DFT results

[r2SCAN on HSE06 geometries] rutile SnO2 [P42/mnm], Nb_{Sn}-In_{Sn} associate, charge +1, spin 1/2, about Cs symmetry, nucleus: Nb with 6 O at 1.90 to 2.05 Å, part of the defect, 5.02 Å from the atom with the most spin (remark: transition-metal guests' couplings missed their lab check; in a test radical the isotropic part was over 25% off the all-electron value): isotropic ⁹³Nb hyperfine coupling a = -0.49 MHz, axial ⁹³Nb hyperfine coupling b (A∥ = a + 2b) = 0.11 MHz
[DFT-HSE06] baddeleyite-type HfO2, Nb_{Hf}-Ca_{Hf} associate, charge 0, spin 1/2, about C1 symmetry, nucleus: Nb with 7 O at 1.86 to 2.32 Å, part of the defect, 3.73 Å from the atom with the most spin (remark: transition-metal guests' couplings missed their lab check; this charge is never the stable one): isotropic ⁹³Nb hyperfine coupling a = -0.81 MHz, axial ⁹³Nb hyperfine coupling b (A∥ = a + 2b) = -0.23 MHz